{"compound": "CH3C(O)NCH2 on Rh(111)", "method": "RPBE//rev-vdW-DF2", "remark": "the same calculation in rev-vdW-DF2 missed its lab check on binding energies", "harmonic Gibbs free energy of adsorption at 10 Pa and 200 °C [eV]": 0.40, "harmonic Gibbs free energy of adsorption at 10 Pa and 300 °C [eV]": 0.71, "harmonic Gibbs free energy of adsorption at 10 Pa and 400 °C [eV]": 1.01}
{"compound": "Al/Ir-terminated IrAl(110) with adsorbed O2", "method": "optB88-vdW//rev-vdW-DF2", "remark": "the same calculation in rev-vdW-DF2 missed its lab check on binding energies; some starts fell apart, so it may be short-lived", "harmonic Gibbs free energy of adsorption at 10 Pa and 200 °C [eV]": -0.17, "harmonic Gibbs free energy of adsorption at 10 Pa and 300 °C [eV]": 0.07, "harmonic Gibbs free energy of adsorption at 10 Pa and 400 °C [eV]": 0.32}
{"compound": "SiH4 adsorbed on Co(0001)", "method": "RPBE//rev-vdW-DF2", "remark": "the same calculation in rev-vdW-DF2 missed its lab check on binding energies; some starts fell apart, so it may be short-lived", "harmonic Gibbs free energy of adsorption at 10 Pa and 200 °C [eV]": -0.05, "harmonic Gibbs free energy of adsorption at 10 Pa and 300 °C [eV]": 0.16, "harmonic Gibbs free energy of adsorption at 10 Pa and 400 °C [eV]": 0.37}
{"compound": "Al/Co-terminated CoAl(110) surface with adsorbed Al(N(CH3)2)2Cl", "method": "r2SCAN+rVV10//rev-vdW-DF2", "remark": "the same calculation in rev-vdW-DF2 missed its lab check on binding energies; the slab's lower magnetic state isn't used", "harmonic Gibbs free energy of adsorption at 10 Pa and 200 °C [eV]": -1.14, "harmonic Gibbs free energy of adsorption at 10 Pa and 300 °C [eV]": -0.82, "harmonic Gibbs free energy of adsorption at 10 Pa and 400 °C [eV]": -0.51}
{"compound": "CO2 adsorbed on Si-terminated IrSi(011) (axes b < a < c)", "method": "r2SCAN+rVV10//rev-vdW-DF2", "remark": "the same calculation in rev-vdW-DF2 missed its lab check on binding energies", "harmonic Gibbs free energy of adsorption at 10 Pa and 200 °C [eV]": -0.05, "harmonic Gibbs free energy of adsorption at 10 Pa and 300 °C [eV]": 0.20, "harmonic Gibbs free energy of adsorption at 10 Pa and 400 °C [eV]": 0.44}
{"compound": "CH4 on Ru(10-15)", "method": "optB88-vdW//rev-vdW-DF2", "remark": "the same calculation in rev-vdW-DF2 missed its lab check on binding energies", "harmonic Gibbs free energy of adsorption at 10 Pa and 200 °C [eV]": 0.61, "harmonic Gibbs free energy of adsorption at 10 Pa and 300 °C [eV]": 0.79, "harmonic Gibbs free energy of adsorption at 10 Pa and 400 °C [eV]": 0.97}
{"compound": "Co/Si-terminated CoSi2(110) with adsorbed O2", "method": "RPBE//rev-vdW-DF2", "remark": "the same calculation in rev-vdW-DF2 missed its lab check on binding energies", "harmonic Gibbs free energy of adsorption at 10 Pa and 200 °C [eV]": -1.21, "harmonic Gibbs free energy of adsorption at 10 Pa and 300 °C [eV]": -0.97, "harmonic Gibbs free energy of adsorption at 10 Pa and 400 °C [eV]": -0.73}
{"compound": "CH3CH2CH3 adsorbed on Co/Si-terminated CoSi(100)", "method": "rev-vdW-DF2", "remark": "this method missed its lab check on binding energies", "harmonic Gibbs free energy of adsorption at 10 Pa and 200 °C [eV]": 0.59, "harmonic Gibbs free energy of adsorption at 10 Pa and 300 °C [eV]": 0.81, "harmonic Gibbs free energy of adsorption at 10 Pa and 400 °C [eV]": 1.02}
{"compound": "Al/Rh-terminated RhAl(110) with adsorbed AlCl3", "method": "optB88-vdW//rev-vdW-DF2", "remark": "the same calculation in rev-vdW-DF2 missed its lab check on binding energies", "harmonic Gibbs free energy of adsorption at 10 Pa and 200 °C [eV]": -0.69, "harmonic Gibbs free energy of adsorption at 10 Pa and 300 °C [eV]": -0.45, "harmonic Gibbs free energy of adsorption at 10 Pa and 400 °C [eV]": -0.20}
{"compound": "AlCl3 adsorbed on Al-terminated θ-CuAl2(001)", "method": "r2SCAN+rVV10//rev-vdW-DF2", "remark": "the same calculation in rev-vdW-DF2 missed its lab check on binding energies", "harmonic Gibbs free energy of adsorption at 10 Pa and 200 °C [eV]": -0.57, "harmonic Gibbs free energy of adsorption at 10 Pa and 300 °C [eV]": -0.32, "harmonic Gibbs free energy of adsorption at 10 Pa and 400 °C [eV]": -0.08}
{"compound": "Al(CH3)Cl2 on Mo(321)", "method": "r2SCAN+rVV10//rev-vdW-DF2", "remark": "the same calculation in rev-vdW-DF2 missed its lab check on binding energies; some starts fell apart, so it may be short-lived", "harmonic Gibbs free energy of adsorption at 10 Pa and 200 °C [eV]": -2.13, "harmonic Gibbs free energy of adsorption at 10 Pa and 300 °C [eV]": -1.86, "harmonic Gibbs free energy of adsorption at 10 Pa and 400 °C [eV]": -1.58}
{"compound": "AlH2Cl adsorbed on Al-terminated RuAl(100)", "method": "r2SCAN+rVV10//rev-vdW-DF2", "remark": "the same calculation in rev-vdW-DF2 missed its lab check on binding energies", "harmonic Gibbs free energy of adsorption at 10 Pa and 200 °C [eV]": -1.36, "harmonic Gibbs free energy of adsorption at 10 Pa and 300 °C [eV]": -1.09, "harmonic Gibbs free energy of adsorption at 10 Pa and 400 °C [eV]": -0.83}
{"compound": "Al/Ni-terminated NiAl(110) with adsorbed PH3", "method": "RPBE//rev-vdW-DF2", "remark": "the same calculation in rev-vdW-DF2 missed its lab check on binding energies", "harmonic Gibbs free energy of adsorption at 10 Pa and 200 °C [eV]": 0.70, "harmonic Gibbs free energy of adsorption at 10 Pa and 300 °C [eV]": 0.92, "harmonic Gibbs free energy of adsorption at 10 Pa and 400 °C [eV]": 1.15}
{"compound": "CH3CHO/δ-Ni2Si(100) (Ni-terminated, axes b < a < c)", "method": "optB88-vdW//rev-vdW-DF2", "remark": "the same calculation in rev-vdW-DF2 missed its lab check on binding energies", "harmonic Gibbs free energy of adsorption at 10 Pa and 200 °C [eV]": 0.25, "harmonic Gibbs free energy of adsorption at 10 Pa and 300 °C [eV]": 0.50, "harmonic Gibbs free energy of adsorption at 10 Pa and 400 °C [eV]": 0.74}
{"compound": "CH3N(CH3)CH2CHCH2 adsorbed on Ni/Si-terminated NiSi(111)", "method": "r2SCAN+rVV10//rev-vdW-DF2", "remark": "the same calculation in rev-vdW-DF2 missed its lab check on binding energies", "harmonic Gibbs free energy of adsorption at 10 Pa and 200 °C [eV]": -1.11, "harmonic Gibbs free energy of adsorption at 10 Pa and 300 °C [eV]": -0.79, "harmonic Gibbs free energy of adsorption at 10 Pa and 400 °C [eV]": -0.47}
{"compound": "IrCp(CO)2 adsorbed on Ir(111)", "method": "optB88-vdW//rev-vdW-DF2", "remark": "the same calculation in rev-vdW-DF2 missed its lab check on binding energies", "harmonic Gibbs free energy of adsorption at 10 Pa and 200 °C [eV]": -1.98, "harmonic Gibbs free energy of adsorption at 10 Pa and 300 °C [eV]": -1.66, "harmonic Gibbs free energy of adsorption at 10 Pa and 400 °C [eV]": -1.36}
{"compound": "Ru(acac)3 adsorbed on Ru/Si-terminated CsCl-type RuSi(110)", "system": "acac: acetylacetonate", "method": "optB88-vdW//rev-vdW-DF2", "remark": "the same calculation in rev-vdW-DF2 missed its lab check on binding energies", "harmonic Gibbs free energy of adsorption at 10 Pa and 200 °C [eV]": 0.53, "harmonic Gibbs free energy of adsorption at 10 Pa and 300 °C [eV]": 0.93, "harmonic Gibbs free energy of adsorption at 10 Pa and 400 °C [eV]": 1.31}
{"compound": "SiCl3N(CH3)2(ads) on Mo5Si3(110) with Si termination", "method": "rev-vdW-DF2", "remark": "this method missed its lab check on binding energies", "harmonic Gibbs free energy of adsorption at 10 Pa and 200 °C [eV]": 0.76, "harmonic Gibbs free energy of adsorption at 10 Pa and 300 °C [eV]": 1.03, "harmonic Gibbs free energy of adsorption at 10 Pa and 400 °C [eV]": 1.29}
{"compound": "BHBr2 adsorbed on W(110)", "method": "r2SCAN+rVV10//rev-vdW-DF2", "remark": "the same calculation in rev-vdW-DF2 missed its lab check on binding energies; some starts fell apart, so it may be short-lived", "harmonic Gibbs free energy of adsorption at 10 Pa and 200 °C [eV]": -1.86, "harmonic Gibbs free energy of adsorption at 10 Pa and 300 °C [eV]": -1.59, "harmonic Gibbs free energy of adsorption at 10 Pa and 400 °C [eV]": -1.33}
{"compound": "Al(CH3O)(CH3)2 adsorbed on Al-terminated Al3Ta(110)", "method": "rev-vdW-DF2", "remark": "this method missed its lab check on binding energies", "harmonic Gibbs free energy of adsorption at 10 Pa and 200 °C [eV]": -0.53, "harmonic Gibbs free energy of adsorption at 10 Pa and 300 °C [eV]": -0.23, "harmonic Gibbs free energy of adsorption at 10 Pa and 400 °C [eV]": 0.06}
{"compound": "cyclo[CH2CH2CH2CHCH] adsorbed on N-terminated ε-TaN(10-11)", "method": "r2SCAN+rVV10//rev-vdW-DF2", "remark": "the same calculation in rev-vdW-DF2 missed its lab check on binding energies", "harmonic Gibbs free energy of adsorption at 10 Pa and 200 °C [eV]": -0.98, "harmonic Gibbs free energy of adsorption at 10 Pa and 300 °C [eV]": -0.69, "harmonic Gibbs free energy of adsorption at 10 Pa and 400 °C [eV]": -0.41}
{"compound": "MoOCl3 adsorbed on Mo/Si-terminated tetragonal MoSi2(110)", "method": "rev-vdW-DF2", "remark": "this method missed its lab check on binding energies", "harmonic Gibbs free energy of adsorption at 10 Pa and 200 °C [eV]": -3.07, "harmonic Gibbs free energy of adsorption at 10 Pa and 300 °C [eV]": -2.75, "harmonic Gibbs free energy of adsorption at 10 Pa and 400 °C [eV]": -2.44}
{"compound": "Al/Sc-terminated Al3Sc(111) with adsorbed AlCl2I", "method": "optB88-vdW//rev-vdW-DF2", "remark": "the same calculation in rev-vdW-DF2 missed its lab check on binding energies; some starts fell apart, so it may be short-lived", "harmonic Gibbs free energy of adsorption at 10 Pa and 200 °C [eV]": -0.92, "harmonic Gibbs free energy of adsorption at 10 Pa and 300 °C [eV]": -0.66, "harmonic Gibbs free energy of adsorption at 10 Pa and 400 °C [eV]": -0.41}
{"compound": "TaBr3(ads) on TaSi2(10-12) with Si termination", "method": "RPBE//rev-vdW-DF2", "remark": "the same calculation in rev-vdW-DF2 missed its lab check on binding energies; the surface itself rearranges", "harmonic Gibbs free energy of adsorption at 10 Pa and 200 °C [eV]": -1.63, "harmonic Gibbs free energy of adsorption at 10 Pa and 300 °C [eV]": -1.33, "harmonic Gibbs free energy of adsorption at 10 Pa and 400 °C [eV]": -1.03}
{"compound": "SiCl2F2* on Si-terminated TiSi2(021) (C49 phase, cell with a < c < b)", "method": "r2SCAN+rVV10//rev-vdW-DF2", "remark": "the same calculation in rev-vdW-DF2 missed its lab check on binding energies", "harmonic Gibbs free energy of adsorption at 10 Pa and 200 °C [eV]": 0.89, "harmonic Gibbs free energy of adsorption at 10 Pa and 300 °C [eV]": 1.13, "harmonic Gibbs free energy of adsorption at 10 Pa and 400 °C [eV]": 1.36}
{"compound": "surface-bound CH3F on silicon-terminated tetragonal WSi2(112)", "method": "rev-vdW-DF2", "remark": "this method missed its lab check on binding energies", "harmonic Gibbs free energy of adsorption at 10 Pa and 200 °C [eV]": 0.75, "harmonic Gibbs free energy of adsorption at 10 Pa and 300 °C [eV]": 0.94, "harmonic Gibbs free energy of adsorption at 10 Pa and 400 °C [eV]": 1.12}
{"compound": "CH3NH2 adsorbed on Si-terminated MnP-type RhSi(011) (axes b < a < c)", "method": "rev-vdW-DF2", "remark": "this method missed its lab check on binding energies", "harmonic Gibbs free energy of adsorption at 10 Pa and 200 °C [eV]": -0.18, "harmonic Gibbs free energy of adsorption at 10 Pa and 300 °C [eV]": 0.07, "harmonic Gibbs free energy of adsorption at 10 Pa and 400 °C [eV]": 0.31}
{"compound": "CH3CH2NHCH3 on Ni(111)", "method": "rev-vdW-DF2", "remark": "this method missed its lab check on binding energies", "harmonic Gibbs free energy of adsorption at 10 Pa and 200 °C [eV]": 0.12, "harmonic Gibbs free energy of adsorption at 10 Pa and 300 °C [eV]": 0.39, "harmonic Gibbs free energy of adsorption at 10 Pa and 400 °C [eV]": 0.65}
{"compound": "I_ad on the Si-terminated surface of (210)-oriented TiSi (cell edges b < c < a)", "method": "r2SCAN+rVV10//rev-vdW-DF2", "remark": "the same calculation in rev-vdW-DF2 missed its lab check on binding energies", "harmonic Gibbs free energy of adsorption at 10 Pa and 200 °C [eV]": -1.72, "harmonic Gibbs free energy of adsorption at 10 Pa and 300 °C [eV]": -1.51, "harmonic Gibbs free energy of adsorption at 10 Pa and 400 °C [eV]": -1.31}
{"compound": "HCN adsorbed on Si-terminated ZrSi2(021) (axes c < a < b)", "method": "RPBE//rev-vdW-DF2", "remark": "the same calculation in rev-vdW-DF2 missed its lab check on binding energies", "harmonic Gibbs free energy of adsorption at 10 Pa and 200 °C [eV]": 0.32, "harmonic Gibbs free energy of adsorption at 10 Pa and 300 °C [eV]": 0.59, "harmonic Gibbs free energy of adsorption at 10 Pa and 400 °C [eV]": 0.85}
{"compound": "CO adsorbed on Si-terminated PtSi(011) (axes b < a < c)", "method": "RPBE//rev-vdW-DF2", "remark": "the same calculation in rev-vdW-DF2 missed its lab check on binding energies", "harmonic Gibbs free energy of adsorption at 10 Pa and 200 °C [eV]": 0.77, "harmonic Gibbs free energy of adsorption at 10 Pa and 300 °C [eV]": 0.99, "harmonic Gibbs free energy of adsorption at 10 Pa and 400 °C [eV]": 1.21}